Simulation summary

DD-RSH-CAM with spin-orbit coupling run on vacancy-ordered double perovskite Cs2TeBr6 (Fm-3m) finished: calculated excess of the least direct gap over the band gap by DD-RSH-CAM = 0.30 eV
DD-RSH-CAM with spin-orbit coupling run on GeSeS (Pm) finished: calculated excess of the least direct gap over the band gap by DD-RSH-CAM = 0.00 eV
DD-RSH-CAM with spin-orbit coupling run on Bi2KRbO4 (C2) finished: calculated excess of the least direct gap over the band gap by DD-RSH-CAM = 0.00 eV
DD-RSH-CAM with spin-orbit coupling run on GaBaSiH (P-3m1) finished: calculated excess of the least direct gap over the band gap by DD-RSH-CAM = 0.00 eV
DD-RSH-CAM with spin-orbit coupling run on Hg2LiCsBr6 (C2/m) finished: calculated excess of the least direct gap over the band gap by DD-RSH-CAM = 0.16 eV
DD-RSH-CAM with spin-orbit coupling run on AlPb2Br7 (P31m) finished: calculated excess of the least direct gap over the band gap by DD-RSH-CAM = 0.12 eV
DD-RSH-CAM with spin-orbit coupling run on germanium disulfide (GeS2) (I-42d) finished: calculated excess of the least direct gap over the band gap by DD-RSH-CAM = 0.13 eV
DD-RSH-CAM with spin-orbit coupling run on AgSrAs (P63/mmc) finished: calculated excess of the least direct gap over the band gap by DD-RSH-CAM = 0.00 eV
DD-RSH-CAM with spin-orbit coupling run on dibarium silicide (Ba2Si) (Pnma) finished: calculated excess of the least direct gap over the band gap by DD-RSH-CAM = 0.00 eV
DD-RSH-CAM with spin-orbit coupling run on InTlCl2 (R-3m) finished: calculated excess of the least direct gap over the band gap by DD-RSH-CAM = 0.02 eV
DD-RSH-CAM with spin-orbit coupling run on Mg3TeSeS (Cc) finished: calculated excess of the least direct gap over the band gap by DD-RSH-CAM = 0.00 eV
DD-RSH-CAM run on BeNaP (P63/mmc) finished: calculated excess of the least direct gap over the band gap by DD-RSH-CAM = 0.31 eV
DD-RSH-CAM with spin-orbit coupling run on Cs2K3AgAs2 (R3m) finished: calculated excess of the least direct gap over the band gap by DD-RSH-CAM = 0.43 eV
DD-RSH-CAM with spin-orbit coupling run on chalcopyrite ZnGeP2 (I-42d) finished: calculated excess of the least direct gap over the band gap by DD-RSH-CAM = 0.09 eV
DD-RSH-CAM with spin-orbit coupling run on TiThO4 (I41/a) finished: calculated excess of the least direct gap over the band gap by DD-RSH-CAM = 0.12 eV
DD-RSH-CAM with spin-orbit coupling run on Cs2LiSbBr6 (Fm-3m) finished: calculated excess of the least direct gap over the band gap by DD-RSH-CAM = 0.48 eV
DD-RSH-CAM run on BeCO3 (P4122) finished: calculated excess of the least direct gap over the band gap by DD-RSH-CAM = 0.35 eV
DD-RSH-CAM with spin-orbit coupling run on AuLaSeS (Pbcm) finished: calculated excess of the least direct gap over the band gap by DD-RSH-CAM = 0.12 eV
DD-RSH-CAM with spin-orbit coupling run on MgK2SbI (P4/nmm) finished: calculated excess of the least direct gap over the band gap by DD-RSH-CAM = 0.00 eV
DD-RSH-CAM with spin-orbit coupling run on Sr2SiSe4 (Ama2) finished: calculated excess of the least direct gap over the band gap by DD-RSH-CAM = 0.00 eV
DD-RSH-CAM run on NaBC (R3m) finished: calculated excess of the least direct gap over the band gap by DD-RSH-CAM = 0.35 eV
DD-RSH-CAM with spin-orbit coupling run on Ca3PBr3 (Pm-3m) finished: calculated excess of the least direct gap over the band gap by DD-RSH-CAM = 0.00 eV
DD-RSH-CAM with spin-orbit coupling run on chalcopyrite cadmium germanium phosphide finished: calculated excess of the least direct gap over the band gap by DD-RSH-CAM = 0.00 eV
DD-RSH-CAM with spin-orbit coupling run on Mg5TeSe3S (P1) finished: calculated excess of the least direct gap over the band gap by DD-RSH-CAM = 0.00 eV